Relaxed structures from a DFT study of interstitial O near the interface of monoclinic HfO2(001) on amorphous SiO2

They can include metastable forms and reference structures, such as a clean host or a free molecule. Learned potentials proposed many of the starting structures, and made any amorphous part.

A periodic cell (Hf50O179Si39, charge -1, net moment 1 μB), relaxed in r2SCAN:
268
Lattice="11.4649 0 0 0.1224 11.5557 0 0 0 26.6217" pbc="T T T"
O 10.529 1.808 0.074
O 0.538 4.07 0.059
O 2.9 8.651 0.095
O 7.951 8.849 0.122
O 3.522 11.336 0.121
O 7.47 0.381 0.23
O 1.192 6.729 0.209
O 6.208 4.179 0.372
O 2.772 2.302 0.521
O 0.601 9.305 0.514
O 9.64 5.274 0.554
Hf 5.766 11.429 0.659
O 5.477 7.036 0.759
Hf 3.576 6.786 0.97
Hf 10.017 9 0.999
Hf 0.777 2.217 1.239
Hf 9.075 0.707 1.251
Hf 7.803 4.426 1.346
Hf 4.768 3.188 1.439
Hf 0.148 5.579 1.592
Hf 2.438 10.1 1.566
Hf 6.837 7.997 1.711
O 1.216 0.307 1.778
O 8.356 2.582 1.814
O 3.653 4.907 1.772
O 5.874 9.746 1.892
O 10.648 7.351 2.01
O 5.435 1.403 2.342
O 10.155 10.719 2.38
O 0.925 3.77 2.547
O 7.748 6.144 2.498
O 3.306 8.336 2.571
O 8.638 8.685 2.733
O 7.795 0.259 2.817
O 10.821 1.744 2.751
O 1.687 6.266 2.828
O 3.84 10.931 2.833
O 6.359 3.904 2.9
O 3.548 2.852 3.243
O 10.357 5.132 3.234
O 1.255 9.724 3.268
O 5.907 7.568 3.52
Hf 7.281 2.05 3.687
Hf 2.626 4.615 3.711
Hf 9.494 6.981 3.725
Hf 0.326 11.55 3.655
Hf 4.847 9.337 3.767
Hf 3.974 1.046 4.032
Hf 1.77 7.929 4.135
Hf 8.641 10.372 4.128
Hf 10.868 3.356 4.152
Hf 6.335 5.622 4.195
O 1.941 0.782 4.415
O 8.843 3.191 4.429
O 4.327 5.379 4.488
O 6.638 10.058 4.495
O 11.233 7.55 4.572
O 8.604 0.827 4.985
O 5.856 1.278 5.042
O 10.586 10.495 5.04
O 1.323 3.646 5.111
O 8.223 5.931 5.136
O 3.649 8.233 5.171
O 11.188 1.485 5.343
O 2.066 6.079 5.428
O 8.938 8.351 5.364
O 4.345 10.701 5.376
O 6.593 3.807 5.472
O 3.603 2.044 5.913
O 1.36 8.959 5.932
O 10.506 4.383 5.97
O 5.955 6.549 6.077
Hf 1.595 1.738 6.288
Hf 10.823 8.653 6.331
O 8.29 10.82 6.255
Hf 8.476 4.078 6.35
Hf 3.93 6.351 6.386
Hf 6.215 10.93 6.354
Hf 9.854 0.472 6.668
Hf 5.325 2.75 6.72
Hf 0.766 5.077 6.793
Hf 7.689 7.342 6.786
Hf 3.083 9.64 6.752
O 6.585 9.041 7.088
O 2.133 11.443 7.052
O 8.981 2.292 7.18
O 4.343 4.522 7.156
O 11.3 6.869 7.244
O 10.876 10.292 7.648
O 6.223 1.039 7.668
O 1.646 3.362 7.725
O 8.568 5.657 7.79
O 3.982 7.948 7.79
O 0.091 1.306 7.945
O 7 3.631 8.042
O 9.326 8.21 8.03
O 4.763 10.525 7.958
O 2.434 5.919 8.061
O 1.99 9.3 8.526
O 8.88 0.151 8.574
O 4.277 2.425 8.561
O 11.143 4.718 8.642
O 6.667 7.03 8.728
Hf 7.909 1.895 8.932
Hf 1.06 11.121 8.864
Hf 3.307 4.203 8.982
Hf 5.647 8.784 8.961
Hf 10.219 6.529 9.065
Hf 4.691 0.6 9.302
Hf 9.376 9.866 9.326
Hf 0.149 2.898 9.37
Hf 7.09 5.2 9.455
Hf 2.478 7.555 9.459
O 2.694 0.247 9.682
O 7.377 9.582 9.683
O 9.632 2.463 9.902
O 5.081 4.886 9.882
O 0.516 7.109 9.93
O 11.248 10.121 10.212
O 6.579 0.842 10.272
O 2.01 3.163 10.317
O 8.951 5.396 10.44
O 4.411 7.719 10.416
O 0.442 0.99 10.545
O 5.122 10.22 10.529
O 7.326 3.294 10.576
O 2.811 5.59 10.653
O 9.676 7.922 10.732
O 4.307 1.611 11.098
O 2.098 8.849 11.124
O 8.956 10.947 11.147
O 11.247 3.875 11.281
Hf 2.298 1.199 11.53
Hf 9.21 3.631 11.615
Hf 4.693 5.914 11.644
O 6.696 6.099 11.554
Hf 7.048 10.456 11.591
Hf 0.103 8.26 11.708
Hf 6.123 2.189 11.816
Hf 10.737 11.531 11.828
Hf 3.838 9.465 11.916
Hf 1.546 4.582 12.041
O 7.499 8.737 12.334
Hf 8.412 7.019 12.353
O 3.026 11.148 12.384
O 4.992 3.837 12.517
O 1.452 6.886 12.579
O 10.995 9.841 12.727
O 9.632 1.647 12.815
O 7.201 0.657 12.896
O 2.521 2.876 12.861
O 3.992 7.724 13.035
O 0.686 0.66 13.144
O 7.597 3.065 13.084
O 9.348 4.932 13.125
O 5.463 10.488 13.098
O 10.48 7.072 13.171
O 3.276 5.396 13.291
O 4.761 1.571 13.639
Si 3.978 3.073 13.558
Si 2.7 6.886 13.602
Si 8.242 1.694 13.662
O 0.481 4.788 13.681
Si 10.59 5.592 13.947
Si 5.026 0.018 14.254
O 1.589 9.82 14.273
O 8.082 6.949 14.352
Si 0.83 11.293 14.459
O 3.855 3.495 15.071
O 2.272 7.396 15.087
O 3.937 10.97 15.102
O 10.791 11.05 15.071
O 8.198 1.656 15.29
O 6.128 0.224 15.41
Si 1.576 8.791 15.54
O 8.924 9.16 15.549
O 10.411 5.409 15.553
O 1.541 0.42 15.698
Si 8.22 7.691 15.754
O 11.483 8.639 15.93
Si 10.331 9.794 15.998
Si 6.881 1.37 16.244
Si 2.895 11.104 16.311
O 5.986 2.726 16.434
O 6.756 7.857 16.401
Si 4.593 3.573 16.489
O 2.391 9.596 16.705
O 4.777 5.152 16.766
O 9.037 6.947 16.979
Si 10.255 5.892 17.08
O 3.528 2.97 17.535
O 10.234 10.33 17.507
O 3.422 0.311 17.569
O 0.157 6.603 17.583
O 7.199 0.779 17.717
O 4.566 7.709 17.651
Si 6.079 8.315 17.776
Si 4.203 6.144 17.917
O 6.314 9.902 17.871
O 2.623 5.979 18.108
O 10.013 4.723 18.225
Si 3.081 1.679 18.379
O 1.503 1.685 18.698
Si 7.029 11.075 18.725
Si 1.217 6.381 18.772
Si 10.067 10.578 19.078
O 4.98 5.657 19.249
O 6.656 7.691 19.173
O 8.467 10.674 19.381
O 10.734 0.372 19.469
O 1.382 7.733 19.623
O 3.98 1.721 19.703
Si 10.716 4.398 19.684
O 0.662 5.197 19.724
Si 0.384 1.47 19.855
O 10.766 9.372 19.915
O 5.947 11.371 19.887
O 11.024 2.845 19.965
Si 6.148 6.429 20.049
O 7.393 5.452 20.311
Si 0.755 8.924 20.493
O 1.824 10.154 20.451
Si 4.825 0.784 20.703
O 9.804 4.866 20.937
O 1.184 1.021 21.215
O 5.848 1.716 21.52
O 5.473 6.825 21.477
O 3.68 0 21.577
Si 8.332 5.018 21.555
Si 2.196 11.254 21.6
O 5.218 4.198 21.969
O 0.593 8.466 22.041
O 7.75 3.598 22.143
Si 6.247 3.011 22.38
Si 5.036 5.701 22.562
O 8.299 6.196 22.685
O 1.711 10.609 23.027
O 3.546 5.849 23.103
Si 0.761 9.314 23.411
O 6.013 5.809 23.844
O 6.063 2.497 23.909
O 10.771 9.765 23.922
Si 7.401 6.59 24
O 10.172 0.661 24.309
O 7.112 8.147 24.262
O 11.31 2.944 24.404
O 1.707 4.716 24.369
O 8.285 10.374 24.469
O 3.551 1.439 24.601
Si 3.22 5.204 24.568
O 1.355 8.398 24.599
O 10.69 5.451 24.77
Si 9.81 10.732 24.773
Si 4.812 2.457 24.916
O 4.145 3.916 24.92
Si 0.343 4.336 25.074
Si 11.148 1.565 25.189
O 8.149 6.002 25.306
Si 7.274 9.397 25.302
O 1.168 0.997 25.654
O 3.47 6.249 25.711
O 5.926 10.153 25.71
Si 9.68 6.181 25.799
Si 2.794 1.089 26.003
O 10.141 7.691 26.022
Si 1.403 8.214 26.205
O 5.213 1.88 26.388
O 9.985 10.726 26.391

A periodic cell (Hf50O179Si39, charge +2), relaxed in r2SCAN:
268
Lattice="11.4649 0 0 0.1224 11.5557 0 0 0 26.6217" pbc="T T T"
O 0.547 4.08 0.047
O 10.507 1.835 0.099
O 2.901 8.641 0.095
O 7.958 8.838 0.125
O 3.471 11.322 0.11
O 1.194 6.737 0.206
O 6.155 4.166 0.315
O 2.799 2.294 0.521
O 9.653 5.298 0.532
O 0.61 9.31 0.514
O 7.469 0.27 0.598
Hf 5.704 11.403 0.671
O 5.481 7.022 0.769
Hf 3.57 6.78 0.933
Hf 10.018 9.013 0.967
Hf 0.796 2.233 1.206
Hf 7.772 4.492 1.239
Hf 9.14 0.785 1.383
Hf 4.731 3.186 1.378
Hf 2.432 10.089 1.55
Hf 0.144 5.587 1.563
Hf 6.843 8.002 1.686
O 1.211 0.308 1.783
O 8.323 2.688 1.819
O 3.62 4.9 1.762
O 5.896 9.753 1.937
O 10.646 7.354 2.017
O 5.485 1.445 2.377
O 10.147 10.694 2.408
O 0.922 3.777 2.537
O 7.761 6.167 2.474
O 3.313 8.353 2.587
O 10.833 1.747 2.74
O 6.31 4.018 2.835
O 1.675 6.274 2.834
O 8.634 8.672 2.75
O 3.864 10.951 2.819
O 3.549 2.842 3.238
O 10.329 5.112 3.232
O 8.134 0.541 3.264
O 1.252 9.723 3.272
O 5.908 7.581 3.519
Hf 0.356 11.546 3.628
Hf 7.148 2.277 3.677
Hf 2.631 4.612 3.675
Hf 9.51 6.967 3.708
Hf 4.869 9.353 3.776
Hf 3.999 1.044 4.03
Hf 10.867 3.358 4.127
Hf 1.787 7.931 4.12
Hf 8.687 10.312 4.092
Hf 6.329 5.683 4.161
O 1.951 0.771 4.425
O 8.869 3.01 4.525
O 4.328 5.385 4.487
O 6.696 10.011 4.538
O 11.235 7.558 4.586
O 5.875 1.311 5.057
O 1.312 3.624 5.101
O 8.232 5.915 5.132
O 10.568 10.543 5.063
O 3.654 8.243 5.185
O 11.158 1.464 5.34
O 6.611 3.775 5.399
O 2.068 6.066 5.428
O 8.957 8.379 5.43
O 4.419 10.717 5.402
O 3.593 2.049 5.907
O 1.369 8.981 5.934
O 8.319 11.391 5.908
O 10.505 4.382 5.958
O 5.963 6.56 6.065
Hf 1.609 1.731 6.266
Hf 8.496 4.043 6.329
Hf 10.865 8.609 6.35
Hf 3.936 6.34 6.362
Hf 6.373 10.934 6.375
Hf 9.959 0.425 6.665
Hf 5.309 2.75 6.691
Hf 3.115 9.663 6.733
Hf 0.789 5.039 6.763
Hf 7.711 7.296 6.788
O 6.641 9.018 7.146
O 2.129 11.44 7.062
O 8.976 2.236 7.191
O 4.35 4.527 7.156
O 11.329 6.836 7.254
O 6.21 1.102 7.69
O 1.645 3.332 7.723
O 10.815 10.266 7.687
O 8.578 5.619 7.803
O 4.001 7.947 7.804
O 0.073 1.264 7.965
O 6.98 3.659 8.01
O 4.787 10.512 7.971
O 2.434 5.912 8.066
O 9.344 8.106 8.108
O 7.922 10.595 8.347
O 4.249 2.422 8.542
O 1.998 9.28 8.526
O 8.789 0.11 8.619
O 11.146 4.662 8.622
O 6.617 6.993 8.691
Hf 7.834 1.986 8.902
Hf 5.572 8.737 8.921
Hf 1.078 11.091 8.878
Hf 3.308 4.197 8.978
Hf 10.265 6.441 9.053
Hf 4.676 0.608 9.277
Hf 0.166 2.855 9.372
Hf 7.067 5.215 9.457
Hf 2.465 7.532 9.464
Hf 9.415 9.646 9.473
O 2.702 0.228 9.688
O 9.611 2.397 9.888
O 5.076 4.85 9.903
O 0.519 7.094 9.968
O 11.26 10.106 10.234
O 6.597 0.83 10.296
O 2.014 3.147 10.321
O 7.406 9.007 10.257
O 4.41 7.718 10.416
O 0.448 0.962 10.55
O 8.958 5.399 10.459
O 5.185 10.235 10.502
O 7.329 3.295 10.55
O 2.821 5.583 10.667
O 9.714 7.911 10.79
O 4.333 1.614 11.088
O 2.127 8.844 11.145
O 8.921 10.871 11.18
O 11.24 3.849 11.26
Hf 2.312 1.171 11.546
O 6.705 6.02 11.549
Hf 9.236 3.579 11.598
Hf 6.966 10.702 11.597
Hf 4.684 5.892 11.675
O 7.278 8.637 11.69
Hf 6.103 2.277 11.837
Hf 0.164 8.249 11.772
Hf 3.882 9.429 11.91
Hf 10.734 11.524 11.851
Hf 1.565 4.555 12.046
Hf 8.502 6.857 12.267
O 3.126 11.135 12.38
O 4.975 3.836 12.574
O 1.474 6.872 12.616
O 10.968 9.829 12.734
O 9.627 1.66 12.817
O 7.197 0.739 12.904
O 2.524 2.852 12.858
O 4.022 7.691 13.03
O 0.728 0.628 13.094
O 7.624 3.118 13.071
O 9.317 4.987 13.083
O 5.564 10.463 13.132
O 10.508 7.045 13.176
O 3.271 5.377 13.311
O 4.753 1.544 13.642
Si 3.956 3.038 13.61
O 0.455 4.723 13.646
Si 2.722 6.877 13.643
Si 8.251 1.756 13.7
Si 10.604 5.566 13.949
O 7.989 7.253 14.132
O 1.612 9.822 14.247
Si 5.054 0.005 14.293
Si 0.889 11.31 14.455
O 3.801 3.451 15.11
O 2.291 7.42 15.104
O 3.992 10.889 15.115
O 10.848 11.112 15.061
O 8.198 1.716 15.311
O 6.171 0.255 15.408
O 10.39 5.366 15.527
Si 1.577 8.816 15.545
O 8.93 9.278 15.467
O 1.641 0.465 15.631
Si 8.193 7.827 15.644
O 11.473 8.679 15.883
Si 10.344 9.858 15.984
Si 6.878 1.412 16.281
O 6.74 7.945 16.311
Si 2.94 11.12 16.317
O 5.971 2.76 16.421
Si 4.571 3.597 16.519
O 4.743 5.186 16.72
O 2.365 9.639 16.71
O 9.024 6.996 16.788
Si 10.22 5.931 17.041
O 3.475 0.358 17.539
O 0.118 6.651 17.532
O 10.22 10.359 17.491
O 3.531 3.013 17.589
O 4.568 7.738 17.59
O 7.176 0.814 17.743
Si 6.079 8.34 17.729
Si 4.178 6.184 17.882
O 6.314 9.925 17.851
O 2.593 6.045 18.047
O 9.949 4.794 18.196
Si 3.085 1.695 18.396
O 1.503 1.655 18.673
Si 1.186 6.425 18.729
Si 7.01 11.088 18.739
O 6.668 7.671 19.099
Si 10.05 10.602 19.074
O 4.952 5.684 19.208
O 8.453 10.688 19.372
O 10.715 0.395 19.455
Si 10.69 4.428 19.639
O 1.349 7.764 19.598
O 3.97 1.722 19.723
O 0.635 5.227 19.658
Si 0.37 1.491 19.83
O 11.017 2.874 19.884
O 10.744 9.39 19.898
O 5.918 11.358 19.893
Si 6.139 6.433 20.007
O 7.376 5.452 20.291
Si 0.73 8.948 20.484
O 1.798 10.177 20.452
Si 4.81 0.778 20.721
O 9.796 4.878 20.91
O 1.162 1.054 21.201
O 5.469 6.827 21.442
O 5.848 1.703 21.527
Si 8.325 5.021 21.531
O 3.656 0.013 21.596
Si 2.167 11.283 21.596
O 5.23 4.195 21.966
O 0.56 8.493 22.036
O 7.758 3.6 22.13
Si 6.259 3.006 22.366
Si 5.042 5.706 22.534
O 8.298 6.195 22.674
O 1.671 10.646 23.029
O 3.553 5.829 23.092
Si 0.741 9.337 23.402
O 6.003 5.837 23.833
O 6.081 2.493 23.906
Si 7.401 6.596 23.979
O 10.761 9.774 23.966
O 10.152 0.682 24.326
O 7.134 8.159 24.263
O 11.261 2.974 24.408
O 1.724 4.686 24.361
Si 3.238 5.175 24.547
O 8.275 10.422 24.52
O 3.553 1.421 24.593
O 1.355 8.415 24.588
O 10.719 5.492 24.756
Si 9.812 10.755 24.804
Si 4.827 2.431 24.898
O 4.147 3.885 24.947
Si 0.347 4.352 25.053
Si 11.111 1.601 25.196
O 8.149 6.01 25.305
Si 7.284 9.4 25.301
O 1.145 1.068 25.688
O 3.475 6.222 25.703
O 5.944 10.166 25.743
Si 9.69 6.203 25.77
Si 2.782 1.088 25.98
O 10.152 7.711 26.017
Si 1.401 8.219 26.182
O 5.234 1.826 26.375
O 9.986 10.764 26.429

A periodic cell (Hf50O179Si39, charge +2), relaxed in r2SCAN:
268
Lattice="11.4649 0 0 0.1224 11.5557 0 0 0 26.6217" pbc="T T T"
O 0.535 4.09 0.045
O 10.497 1.836 0.096
O 2.877 8.652 0.092
O 7.939 8.835 0.113
O 3.458 11.33 0.085
O 1.171 6.747 0.189
O 6.149 4.157 0.287
O 2.785 2.296 0.517
O 9.647 5.293 0.533
O 0.579 9.32 0.49
O 7.446 0.266 0.624
Hf 5.659 11.403 0.695
O 5.425 6.997 0.78
Hf 3.505 6.787 0.995
Hf 9.991 9.012 0.974
Hf 0.782 2.238 1.21
Hf 7.761 4.493 1.23
Hf 9.14 0.785 1.395
Hf 4.715 3.191 1.387
Hf 2.403 10.108 1.542
Hf 0.126 5.58 1.576
Hf 6.82 7.98 1.668
O 1.187 0.316 1.77
O 8.299 2.682 1.792
O 3.606 4.891 1.752
O 5.866 9.726 1.893
O 10.639 7.358 2.005
O 5.475 1.445 2.365
O 10.131 10.687 2.4
O 0.912 3.777 2.54
O 7.75 6.162 2.458
O 3.292 8.363 2.568
O 10.809 1.749 2.732
O 8.609 8.666 2.726
O 6.297 4.023 2.814
O 1.699 6.284 2.795
O 3.867 10.97 2.763
O 3.551 2.855 3.237
O 10.331 5.118 3.229
O 8.141 0.556 3.281
O 1.247 9.738 3.266
O 5.891 7.581 3.494
Hf 0.212 0.004 3.648
Hf 7.141 2.292 3.68
Hf 2.621 4.618 3.693
Hf 9.496 6.971 3.71
Hf 4.841 9.351 3.743
Hf 3.975 1.052 4.027
Hf 10.86 3.353 4.148
Hf 1.772 7.936 4.124
Hf 8.669 10.302 4.095
Hf 6.321 5.687 4.168
O 1.938 0.787 4.404
O 8.853 3.039 4.5
O 4.323 5.399 4.472
O 6.659 10.02 4.473
O 11.23 7.555 4.565
O 5.87 1.314 5.04
O 10.549 10.55 5.048
O 1.31 3.634 5.097
O 8.223 5.927 5.12
O 3.648 8.25 5.159
O 11.148 1.467 5.334
O 4.374 10.726 5.343
O 6.599 3.786 5.381
O 2.061 6.078 5.407
O 8.953 8.385 5.386
O 3.596 2.043 5.906
O 1.364 8.973 5.921
O 8.282 11.309 5.931
O 10.498 4.381 5.96
O 5.96 6.608 6.055
Hf 1.594 1.737 6.277
Hf 8.48 4.06 6.339
Hf 10.856 8.616 6.34
Hf 6.281 10.968 6.295
Hf 3.928 6.363 6.369
Hf 9.914 0.415 6.701
Hf 5.317 2.757 6.708
Hf 3.108 9.656 6.737
Hf 0.776 5.061 6.774
Hf 7.705 7.344 6.793
O 2.134 11.443 7.039
O 8.975 2.234 7.136
O 4.364 4.54 7.132
O 6.749 9.142 7.141
O 11.314 6.852 7.237
O 10.876 10.275 7.649
O 6.214 1.055 7.671
O 1.651 3.354 7.709
O 8.578 5.652 7.78
O 4.013 7.961 7.773
O 0.097 1.286 7.949
O 4.784 10.524 7.923
O 7.016 3.628 7.989
O 2.441 5.929 8.041
O 9.358 8.186 8.06
O 8.805 0.062 8.531
O 4.274 2.44 8.535
O 2.01 9.298 8.513
O 11.154 4.706 8.626
O 6.662 7.035 8.696
Hf 7.91 1.879 8.882
Hf 5.656 8.805 8.938
Hf 1.088 11.11 8.873
Hf 3.319 4.216 8.967
Hf 10.241 6.502 9.065
Hf 4.681 0.609 9.269
Hf 0.175 2.889 9.362
Hf 7.091 5.205 9.439
Hf 9.397 9.825 9.352
Hf 2.495 7.554 9.456
O 2.704 0.265 9.659
O 7.406 9.494 9.806
O 9.644 2.424 9.869
O 5.09 4.878 9.863
O 0.515 7.126 9.936
O 11.253 10.121 10.209
O 6.594 0.807 10.279
O 2.03 3.176 10.301
O 8.972 5.389 10.428
O 4.437 7.739 10.401
O 0.469 0.989 10.543
O 7.345 3.271 10.516
O 5.117 10.252 10.488
O 2.832 5.607 10.637
O 9.663 7.908 10.796
O 4.333 1.626 11.068
O 2.116 8.848 11.122
O 8.966 10.969 11.134
O 11.258 3.859 11.258
Hf 2.327 1.21 11.532
O 6.729 6.021 11.516
Hf 7.002 10.631 11.53
Hf 9.235 3.598 11.573
Hf 4.709 5.91 11.64
Hf 0.13 8.26 11.732
Hf 10.643 0.017 11.84
Hf 6.122 2.257 11.807
Hf 3.867 9.46 11.906
Hf 1.568 4.583 12.028
O 7.011 8.496 12.177
Hf 8.504 6.877 12.357
O 3.054 11.146 12.351
O 4.998 3.861 12.52
O 1.473 6.881 12.573
O 10.985 9.859 12.705
O 9.642 1.68 12.798
O 2.538 2.886 12.844
O 8.069 9.143 12.757
O 7.209 0.736 12.863
O 7.635 3.127 13.045
O 4.019 7.707 13.009
O 0.712 0.658 13.134
O 9.366 5.001 13.054
O 5.504 10.534 13.065
O 10.522 7.086 13.222
O 3.283 5.39 13.275
O 4.77 1.597 13.617
Si 3.981 3.096 13.575
Si 2.723 6.885 13.606
Si 8.253 1.753 13.663
O 0.486 4.765 13.654
Si 10.622 5.585 13.963
Si 5.046 0.051 14.25
O 1.59 9.819 14.245
O 8.034 6.976 14.299
Si 0.85 11.301 14.467
O 10.803 11.052 15.046
O 3.846 3.513 15.079
O 2.292 7.408 15.074
O 3.955 10.983 15.07
O 8.202 1.711 15.276
O 6.165 0.255 15.378
O 10.389 5.358 15.539
Si 1.598 8.804 15.538
O 8.958 9.135 15.491
O 1.569 0.429 15.684
Si 8.216 7.695 15.736
O 11.509 8.657 15.932
Si 10.34 9.798 15.988
Si 6.888 1.404 16.246
Si 2.931 11.126 16.306
O 5.985 2.752 16.41
O 6.758 7.887 16.376
Si 4.594 3.601 16.503
O 2.429 9.614 16.68
O 4.781 5.18 16.759
O 9.031 6.921 16.927
Si 10.246 5.865 17.076
O 3.458 0.347 17.546
O 3.535 2.998 17.546
O 0.152 6.581 17.545
O 10.194 10.339 17.481
O 4.571 7.731 17.63
O 7.197 0.802 17.707
Si 6.08 8.337 17.764
O 6.317 9.925 17.846
Si 4.201 6.17 17.914
O 2.62 6.007 18.088
O 9.992 4.716 18.224
Si 3.085 1.7 18.381
O 1.505 1.685 18.677
Si 7.023 11.094 18.718
Si 1.206 6.382 18.753
Si 10.052 10.593 19.06
O 4.974 5.687 19.248
O 6.661 7.709 19.156
O 10.737 0.378 19.431
O 8.457 10.697 19.373
O 1.347 7.734 19.607
O 3.971 1.735 19.711
Si 10.712 4.396 19.681
O 0.657 5.194 19.7
Si 0.382 1.474 19.833
O 10.746 9.381 19.885
O 5.935 11.386 19.872
O 11.019 2.845 19.958
Si 6.149 6.454 20.043
O 7.393 5.479 20.319
O 1.811 10.147 20.444
Si 0.728 8.93 20.472
Si 4.814 0.787 20.701
O 9.807 4.875 20.938
O 1.176 1.023 21.196
O 5.833 1.712 21.535
O 5.477 6.841 21.481
Si 8.335 5.024 21.55
Si 2.186 11.257 21.58
O 3.793 11.553 21.572
O 5.215 4.205 21.979
O 0.541 8.489 22.029
O 7.749 3.604 22.136
Si 6.249 3.015 22.365
Si 5.035 5.713 22.554
O 8.3 6.186 22.711
O 1.692 10.627 23.019
O 3.546 5.849 23.114
Si 0.742 9.335 23.388
O 6.072 2.517 23.912
O 5.99 5.827 23.862
Si 7.385 6.593 23.997
O 10.771 9.786 23.971
O 10.134 0.689 24.324
O 7.106 8.159 24.267
O 11.242 2.981 24.406
O 1.7 4.698 24.355
O 8.272 10.411 24.499
O 3.548 1.446 24.591
Si 3.211 5.184 24.555
O 1.348 8.405 24.572
O 10.694 5.495 24.753
Si 9.803 10.759 24.793
Si 4.822 2.453 24.902
O 4.127 3.905 24.966
Si 0.324 4.358 25.052
Si 11.096 1.607 25.192
O 8.123 6.019 25.337
Si 7.273 9.407 25.293
O 1.132 1.073 25.669
O 3.411 6.227 25.733
O 5.948 10.202 25.735
Si 9.673 6.204 25.776
Si 2.765 1.1 25.968
O 10.133 7.714 26.01
Si 1.384 8.232 26.166
O 5.229 1.842 26.377
O 9.95 10.769 26.425
